Simulation summary

ScSr2TlO5 in Ima2, no. 46 / r2SCAN shifted to the HSE06 gap / theoretical onset–gap separation (E_onset − E_gap): 0.71 eV / lowest photon energy with direct absorption coefficient α_dir ≥ 10 μm⁻¹: 3.43 eV / direct-transition absorption coefficient α(589 nm): 0.00 per μm / limiting efficiency of a 0.5-micrometre-thick solar cell based on the direct absorption spectrum: 7.1 %
NpAg2K2S4 in C2/m, no. 12 / r2SCAN shifted to the HSE06 gap / theoretical onset–gap separation (E_onset − E_gap): 0.23 eV / lowest photon energy with direct absorption coefficient α_dir ≥ 10 μm⁻¹: 2.67 eV / direct-transition absorption coefficient α(589 nm): 1.4 per μm / limiting efficiency of a 0.5-micrometre-thick solar cell based on the direct absorption spectrum: 18.6 %
Ga11Cs8Cl in R-3c, no. 167 / r2SCAN shifted to the HSE06 gap / theoretical onset–gap separation (E_onset − E_gap): 0.10 eV / lowest photon energy with direct absorption coefficient α_dir ≥ 10 μm⁻¹: 1.73 eV / direct-transition absorption coefficient α(589 nm): 42 per μm / limiting efficiency of a 0.5-micrometre-thick solar cell based on the direct absorption spectrum: 30.1 %
LaCaON in Pmma, no. 51 / r2SCAN shifted to the HSE06 gap / theoretical onset–gap separation (E_onset − E_gap): 0.12 eV / lowest photon energy with direct absorption coefficient α_dir ≥ 10 μm⁻¹: 3.57 eV / direct-transition absorption coefficient α(589 nm): 0.00 per μm / limiting efficiency of a 0.5-micrometre-thick solar cell based on the direct absorption spectrum: 11.1 %
Zn2Ag2Cl7 in C2/m, no. 12 / r2SCAN+rVV10 shifted to the HSE06 gap / theoretical onset–gap separation (E_onset − E_gap): 0.08 eV / lowest photon energy with direct absorption coefficient α_dir ≥ 10 μm⁻¹: 0.65 eV / direct-transition absorption coefficient α(589 nm): 7.3 per μm / limiting efficiency of a 0.5-micrometre-thick solar cell based on the direct absorption spectrum: 16.0 %
CsBiGeI6 in P312 / r2SCAN shifted to the HSE06 gap+SOC / theoretical onset–gap separation (E_onset − E_gap): 0.04 eV / lowest photon energy with direct absorption coefficient α_dir ≥ 10 μm⁻¹: 2.57 eV / direct-transition absorption coefficient α(589 nm): 0.00 per μm / limiting efficiency of a 0.5-micrometre-thick solar cell based on the direct absorption spectrum: 17.7 %
LaPd2F8 in C2/m / r2SCAN shifted to the HSE06 gap / theoretical onset–gap separation (E_onset − E_gap): 0.02 eV / lowest photon energy with direct absorption coefficient α_dir ≥ 10 μm⁻¹: 2.48 eV / direct-transition absorption coefficient α(589 nm): 0.00 per μm / limiting efficiency of a 0.5-micrometre-thick solar cell based on the direct absorption spectrum: 5.7 %
strontium triarsenide in C2/m, no. 12 / r2SCAN+rVV10 shifted to the HSE06 gap / theoretical onset–gap separation (E_onset − E_gap): 0.63 eV / lowest photon energy with direct absorption coefficient α_dir ≥ 10 μm⁻¹: 1.69 eV / direct-transition absorption coefficient α(589 nm): 20 per μm / limiting efficiency of a 0.5-micrometre-thick solar cell based on the direct absorption spectrum: 7.2 %
Na2CaPbO4 in P2/m / r2SCAN shifted to the HSE06 gap / theoretical onset–gap separation (E_onset − E_gap): 0.27 eV / lowest photon energy with direct absorption coefficient α_dir ≥ 10 μm⁻¹: 3.68 eV / direct-transition absorption coefficient α(589 nm): 0.00 per μm / limiting efficiency of a 0.5-micrometre-thick solar cell based on the direct absorption spectrum: 7.6 %
CoV5O12 in P1 / r2SCAN+U shifted to the HSE06 gap / theoretical onset–gap separation (E_onset − E_gap): 0.14 eV / lowest photon energy with direct absorption coefficient α_dir ≥ 10 μm⁻¹: 1.12 eV / direct-transition absorption coefficient α(589 nm): 15 per μm / limiting efficiency of a 0.5-micrometre-thick solar cell based on the direct absorption spectrum: 25.0 %
CrAgBaTe3 in P21/m, no. 11 / r2SCAN+rVV10 shifted to the HSE06 gap / theoretical onset–gap separation (E_onset − E_gap): 0.34 eV / lowest photon energy with direct absorption coefficient α_dir ≥ 10 μm⁻¹: 1.49 eV / direct-transition absorption coefficient α(589 nm): 20 per μm / limiting efficiency of a 0.5-micrometre-thick solar cell based on the direct absorption spectrum: 16.1 %
TeSe2 in P21, no. 4 / r2SCAN+rVV10 shifted to the HSE06 gap / theoretical onset–gap separation (E_onset − E_gap): 0.31 eV / lowest photon energy with direct absorption coefficient α_dir ≥ 10 μm⁻¹: 1.91 eV / direct-transition absorption coefficient α(589 nm): 23 per μm / limiting efficiency of a 0.5-micrometre-thick solar cell based on the direct absorption spectrum: 22.5 %
ReGd3O7 in Cmcm, no. 63 / r2SCAN shifted to the HSE06 gap / theoretical onset–gap separation (E_onset − E_gap): 0.11 eV / lowest photon energy with direct absorption coefficient α_dir ≥ 10 μm⁻¹: 2.81 eV / direct-transition absorption coefficient α(589 nm): 1.0 per μm / limiting efficiency of a 0.5-micrometre-thick solar cell based on the direct absorption spectrum: 19.9 %
PbCrPuO6 in P-31c / r2SCAN shifted to the HSE06 gap / theoretical onset–gap separation (E_onset − E_gap): 0.05 eV / lowest photon energy with direct absorption coefficient α_dir ≥ 10 μm⁻¹: 1.85 eV / direct-transition absorption coefficient α(589 nm): 35 per μm / limiting efficiency of a 0.5-micrometre-thick solar cell based on the direct absorption spectrum: 26.6 %
chalcopyrite GaInAs2 / r2SCAN+rVV10 shifted to the HSE06 gap / theoretical onset–gap separation (E_onset − E_gap): 0.07 eV / lowest photon energy with direct absorption coefficient α_dir ≥ 10 μm⁻¹: 2.35 eV / direct-transition absorption coefficient α(589 nm): 7.1 per μm / limiting efficiency of a 0.5-micrometre-thick solar cell based on the direct absorption spectrum: 26.0 %
Pb2Cs2TeSe2 in C2/m, no. 12 / r2SCAN+rVV10 shifted to the HSE06 gap / theoretical onset–gap separation (E_onset − E_gap): 0.80 eV / lowest photon energy with direct absorption coefficient α_dir ≥ 10 μm⁻¹: 2.09 eV / direct-transition absorption coefficient α(589 nm): 12 per μm / limiting efficiency of a 0.5-micrometre-thick solar cell based on the direct absorption spectrum: 13.8 %
barium triselenide in Pc, no. 7 / r2SCAN+rVV10 shifted to the HSE06 gap / theoretical onset–gap separation (E_onset − E_gap): 0.04 eV / lowest photon energy with direct absorption coefficient α_dir ≥ 10 μm⁻¹: 2.22 eV / direct-transition absorption coefficient α(589 nm): 7.6 per μm / limiting efficiency of a 0.5-micrometre-thick solar cell based on the direct absorption spectrum: 30.2 %
AuP2O6 in C2/c, no. 15 / r2SCAN shifted to the HSE06 gap / theoretical onset–gap separation (E_onset − E_gap): 0.10 eV / lowest photon energy with direct absorption coefficient α_dir ≥ 10 μm⁻¹: 2.73 eV / direct-transition absorption coefficient α(589 nm): 0.00 per μm / limiting efficiency of a 0.5-micrometre-thick solar cell based on the direct absorption spectrum: 1.6 %
AgP15 in P-1 / r2SCAN+rVV10 shifted to the HSE06 gap / theoretical onset–gap separation (E_onset − E_gap): 0.32 eV / lowest photon energy with direct absorption coefficient α_dir ≥ 10 μm⁻¹: 2.36 eV / direct-transition absorption coefficient α(589 nm): 7.9 per μm / limiting efficiency of a 0.5-micrometre-thick solar cell based on the direct absorption spectrum: 19.5 %
Na2BiSnBr8 in P2/m / r2SCAN+rVV10 shifted to the HSE06 gap / theoretical onset–gap separation (E_onset − E_gap): 0.08 eV / lowest photon energy with direct absorption coefficient α_dir ≥ 10 μm⁻¹: 0.84 eV / direct-transition absorption coefficient α(589 nm): 1.0 per μm / limiting efficiency of a 0.5-micrometre-thick solar cell based on the direct absorption spectrum: 10.0 %
AgBaPoF in P4/nmm, no. 129 / r2SCAN+rVV10 shifted to the HSE06 gap / theoretical onset–gap separation (E_onset − E_gap): 0.04 eV / lowest photon energy with direct absorption coefficient α_dir ≥ 10 μm⁻¹: 2.80 eV / direct-transition absorption coefficient α(589 nm): 3.3 per μm / limiting efficiency of a 0.5-micrometre-thick solar cell based on the direct absorption spectrum: 26.9 %
NpAg2Y2S6 in C2/m, no. 12 / r2SCAN shifted to the HSE06 gap / theoretical onset–gap separation (E_onset − E_gap): 0.11 eV / lowest photon energy with direct absorption coefficient α_dir ≥ 10 μm⁻¹: 3.35 eV / direct-transition absorption coefficient α(589 nm): 0.00 per μm / limiting efficiency of a 0.5-micrometre-thick solar cell based on the direct absorption spectrum: 13.8 %
Bi2YO4Br in P4/mmm, no. 123 / r2SCAN shifted to the HSE06 gap / theoretical onset–gap separation (E_onset − E_gap): 0.78 eV / lowest photon energy with direct absorption coefficient α_dir ≥ 10 μm⁻¹: 4.31 eV / direct-transition absorption coefficient α(589 nm): 0.00 per μm / limiting efficiency of a 0.5-micrometre-thick solar cell based on the direct absorption spectrum: 3.1 %
CsK2TiBr6 in P1 / r2SCAN+U+rVV10 shifted to the HSE06 gap / theoretical onset–gap separation (E_onset − E_gap): 1.15 eV / lowest photon energy with direct absorption coefficient α_dir ≥ 10 μm⁻¹: 4.12 eV / direct-transition absorption coefficient α(589 nm): 0.00 per μm / limiting efficiency of a 0.5-micrometre-thick solar cell based on the direct absorption spectrum: 1.5 %